bare amorphous InGaZnO4, surface Zn atom (bonded to 3 O, and to N of the adsorbate; 1.0 Å below the adsorbate-free surface's top heavy atom) beside the adsorbed product of the step Hf(NMe2)3* → Hf(NMe2)2* + NMe2* (earlier: Hf(NMe2)4 dissociates at its bond to NMe2), coverage 0.86 per nm² by PBEsol ΔSCF on r2SCAN+rVV10 geometries (remark: its lab check passed, but had no case like this; one small patch, and a learned potential made the glass; the product may have lower forms) → core-level Zn 2p3/2 binding-energy shift (relative to the substrate's own line) 0.36 eV
antiparallel bilayer of H-WTe2 on HfS2 midway between AbC AcA and AbC BaB stacking, stacking sequence read from the bottom up, capital letters denote anions, lattice-matched by strain by r2SCAN+rVV10 (remark: not checked against measurements; rough, as the gap is nearly or fully closed) → energy relative to AbC AcA stacking 26.47 meV per unit cell, interlayer spacing between the facing atomic planes 3.431 Å, electrostatic potential step (vacuum above minus below) 274.7 mV
monoclinic HfO2, hydrogen–niobium defect pair (H_i–Nb_Hf), charge -1, spin 1/2, about C1 symmetry, nucleus: O with 2 Hf at 2.02 to 2.11 Å and 1 Nb at 2.08 Å, 2.08 Å from the atom with the most spin by r2SCAN on HSE06 geometries (remark: in a test radical the isotropic part was over 25% off the all-electron value) → isotropic ¹⁷O hyperfine coupling a -0.29 MHz, axial ¹⁷O hyperfine coupling b (A∥ = a + 2b) -3.52 MHz
Ru solute at the Σ13 (320)/[001] symmetrical tilt grain boundary of fcc Cu, one solute per 0.69 nm² of boundary area by RPBE (remark: only its sign in r2SCAN was checked against measurements) → Rice-Wang change in the work of separation per solute atom (negative if embrittling) (solute at its most stable site on either fracture surface) -0.04 eV
Pca2₁ Hf0.5Zr0.5O2 with 3.12% Y on cation sites and 1.56% F on anion sites, relaxed lattice parameters and positions (zero stress), one Zr16Hf15YO63F SQS, no configurational averaging by DFT (LDA) (remark: not checked against measurements) → lattice constant a 5.205 Å, lattice constant b 5.007 Å, lattice constant c 5.027 Å
hydroxylated wurtzite ZnO(0001) with 5.6 bridging OH/nm², reaction O-SnBr3* + H2O → O-SnBr2(OH)* + HBr (co-reactant's ligand exchange; following O-H* + SnBr4 → O-SnBr3* + HBr; the grafted Sn is bonded to one O and one OH of the surface), cell cross-section 1.08 nm² parallel to the surface by rev-vdW-DF2//r2SCAN+rVV10 (remark: not checked against measurements; the polar slab has an unscreened field; the reference surface relaxed to a lower form) → adsorption energy before reaction (negative if bound) -1.23 eV
β-Si3N4(0001) with 6.0 NH2 and 6.0 NH per nm², etch step (*N)2(*NH)SiCl + HF(g) + H2O(g) → (*N)2SiClF···*NH2 + H2O(g) (HF adding across the Si-N back bond (to *NH), with H2O as the proton's relay), 1.50 nm² cell by RPBE//r2SCAN+rVV10 (remark: not checked against measurements) → co-adsorption energy of both molecules before reaction (negative if bound) -0.62 eV, reaction energy (from the separated reactants to the separated products, at the best site found) 0.72 eV, reaction energy (from the separated reactants to the adsorbed products, before desorption) 1.03 eV
the reaction SiH2I2* → SiH2I* + I* on Si-terminated PtSi(011) (axes b < a < c) precovered with 15.8 Si per nm², 1.58 nm² cell by RPBE//rev-vdW-DF2 (remark: the search may have missed a lower arrangement of the layer; it binds differently on the clean surface) → energy of the transition state less that on the clean surface, both relative to the gas 0.19 eV
Ru(0001) with no preadsorbed species, gain peak (mostly the antisymmetric deformation of CH3 bonded to N; the 3rd highest in wavenumber of 3 such) in the infrared difference spectrum (after less before, reacting groups only, field normal to the surface, 20 cm-1 line width) of the step Hf(NMe2)4 → Hf(NMe2)3* + NMe2*, cell covering 1.0 square nanometres by r2SCAN+rVV10 (remark: such values missed their lab check in r2SCAN+rVV10; the product may have lower forms) → harmonic wavenumber 1419 cm-1
otherwise H-passivated 3C-SiC(001)-2×1, reaction SiH3CH3(g) → SiH2CH3* + H* (dissociative adsorption) at the two atoms of one dimer (bare Si and bare Si), cell cross-section 1.52 nm² parallel to the surface by r2SCAN+rVV10 (remark: not checked against measurements) → adsorption energy before reaction (negative if bound) -0.70 eV, reaction energy (from the separated reactants to the product) -3.13 eV
CuAu-I ordered In0.5Ga0.5As (space group P-4m2, #115), zinc–sulfur defect pair (Zn_Ga–S_As), ordered model with (001) planes alternately In and Ga (mostly random in practice), defect charge 0, symmetry Cs by HSE06 at r2SCAN's lattice → bond length S-Ga (at the defect, 64-site cell, one k-point) 2.462 Å
diamond cubic Si (space group Fd-3m), As on Si's site next to As on Si's site, net spin 1 μB at charge +1 and 0 μB at charge 0 by DFT-HSE06 (remark: it has rearranged away from the named sites; the pair isn't bound at some charges; such values missed their lab check) → relaxation energy (charge +1, from the geometry of charge 0) 0.77 eV, relaxation energy (charge 0, from the geometry of charge +1) 0.13 eV
bare AlN(10-10), ordered monolayer of the sulfonic acid C10H5F17O3S (R-SO3H → RSO3* + H*, R = 1H,1H,2H,2H-perfluorodecyl, H* on a surface anion), 3.24 molecules per nm², 1 per cell by BEEF-vdW on rev-vdW-DF2 geometries (remark: this kind of calculation missed its lab check; such changes were mostly too negative) → change in work function on coating (the step in the vacuum level, with no band bending) 0.16 eV
sinoite (Si2N2O), aluminum–aluminum defect pair (Al_Si–Al_Si), charge +1, spin 3/2, about C1 symmetry, nucleus: N with 2 Si at 1.77 to 1.78 Å and 1 Al at 1.89 Å, 2.91 Å from the atom with the most spin by DD-PBE0 on HSE06 geometries → isotropic ¹⁴N hyperfine coupling a 8.39 MHz, axial ¹⁴N hyperfine coupling b (A∥ = a + 2b) 12.5 MHz, quadrupole coupling eQVzz/h of ¹⁴N 4.89 MHz, net spin on the atom (in its Voronoi cell) 0.799 electrons
gaseous ZnMe(NMe2), name: (dimethylamido)(methyl)zinc by G0W0@ωB97X-D3(BJ)//ωB97X-D3(BJ) → binding energy of occupied level 1 (counted from the highest, with levels of like energy grouped) 7.8 eV
originally adsorbate-free Ge(100) with buckled dimer rows in p(2×2) order, with 6.3 I nm⁻² added by adsorption, simulation cell with a 1.28 nm² cross-section parallel to the surface by HSE06//r2SCAN+rVV10 (remark: r2SCAN+rVV10 missed its lab check on level shifts) → highest occupied level of the slab's upper half (relative to vacuum) -5.78 eV, lowest unoccupied level of the slab's upper half (relative to vacuum) -4.23 eV
reaction Rh(cod)(Cp)* → Rh(Cp)* + cod* on Rh(111) precovered with 10.2 H per nm², 1.57 nm² cell, cod: 1,5-cyclooctadiene by optB88-vdW//rev-vdW-DF2 (remark: the same calculation in rev-vdW-DF2 missed its lab check on clean surfaces' barriers; DFT didn't follow the whole path; the clean surface's value is doubtful) → energy of the transition state less that on the clean surface, both relative to the gas 0.08 eV
(01-12) surface of InF3, ligand transfer F* + GeCl4 → Cl* + GeFCl3, which hands Cl to a top In atom (originally bonded to 6 F), simulation cell with a 1.17 nm² cross-section parallel to the surface by ωB97M-V//r2SCAN+rVV10 (remark: r2SCAN+rVV10 missed its lab check on barriers; a more strongly bound state lies off this path) → overall barrier (largest rise from any state to a later one, desorption included) 0.37 eV
ferroelectric orthorhombic (Pca2_1) Hf0.5Zr0.5O2(001) sandwiched between RuAl(110) electrodes under short-circuit conditions, 8 cation planes thick, ordered alloy, CsCl-type RuAl strained to fit the film, abrupt single-domain model, polarization counted from cubic fluorite, with 1 O added for each outermost cation at its top interface, polarized toward the top interface by LDA on r2SCAN+rVV10 geometries (remark: the same calculation in HSE06 missed its lab check) → electron barrier (interface that the polarization points away from) 1.32 eV, electron barrier (interface that the polarization points toward) 1.28 eV, hole barrier (interface that the polarization points away from) 2.67 eV, hole barrier (interface that the polarization points toward) 2.71 eV
clean CoSi2(111) with the surface stacking sequence Si/Co/Si, I atom (bonded to Ti) of intact adsorbed TiI4, adsorbed at an areal density of 0.91/nm² by PBEsol ΔSCF on r2SCAN+rVV10 geometries (remark: its lab check passed, but had no case like this; partly dissociated, with a bond stretched by over 18%; at best metastable, as a reacted form is lower) → core-level I 3d5/2 binding energy (from the Fermi level, calibrated to one measured line) 619.14 eV
Si(NH2)3-OSiH3 + H2PO4⁻ reaction in water (Si–O cleavage, silicon oxynitride cluster model), 3 additional explicit H₂O, etchant at 1 mol L⁻¹, associative reaction path by LC-ωPBE-D3(BJ)/SMD//B3LYP-D4 (remark: this method missed its lab check; the change with temperature is unreliable; probably overstates the barrier, as another protonated group would leave first) → log10 of the Eyring rate per bond in s⁻¹ (80 °C, 1 mol/L of etchant) -1.8, log10 of the Eyring rate per bond in s⁻¹ (160 °C, 1 mol/L of etchant) 1.1
amorphous hydrogenated silicon with 10 at.% hydrogen content (simulated as H12Si108), reaction Si-H + NH3 → Si-NH2 + H2 of one molecule with one Si-H bond, at one representative 1.5 Å bond, attacked Si with bond lengths Si–H 1.50 Å and Si–Si 2.33, 2.35 and 2.48 Å, leaving H bonded to 1 Si by rev-vdW-DF2 on r2SCAN+rVV10 geometries (remark: the same calculation in r2SCAN+rVV10 missed its lab check on reaction energies; a learned potential made the glass; some cells of the glass have a lower form) → reaction energy (from the free gas and the empty glass, with the by-product removed to the gas, negative if favourable) -0.08 eV
freestanding HfO2 membrane with (111) faces and 6 cation layers, derived from the polar oIII polymorph (Pca2_1), Ps ∥ c, OH⁻-covered positive face and H⁺-covered negative face (1 each), 2 Y on Hf and 1 V_O per 45 Å² cell, dopants in the surface cation layer under the H⁺ by r2SCAN+rVV10 (remark: not checked against measurements; includes a lasting rearrangement of the host) → mean effective coordination number of Y 5.8, mean bond length of Y 2.272 Å, mean Bader charge of Y 2.24 e, shortest distance from Y to Y 3.51 Å, shortest distance from Y to O vacancy 1.85 Å, mean change in the bond vectors far from the dopants 0.00 Å
(101)-oriented alpha-cristobalite SiO2 with 4.9 Q3 Si-OH surface sites per nm², band of the O-H stretch of hydrogen-bonded OH bonded to Si (one mode per cell) at the reacting site before the step O-HfCl2(OH)* + H2O → O-HfCl(OH)2* + HCl (earlier: HfCl4 binds at O-H and loses Cl as HCl, then H2O replaces the grafted group's Cl with OH, releasing HCl), cell covering 1.6 square nanometres by r2SCAN+rVV10 (remark: not checked against measurements) → infrared intensity (per cell, field normal to the surface) 270 km/mol